Calculations on the (0 1 0) facet of Ga (Cmcm) (4.0 Å film) with r²SCAN+D3(BJ) yield a surface energy σ of 0.93 J m⁻². In experiments on Ga (Cmce), the mean surface energy is 0.77 J/m² (293 K).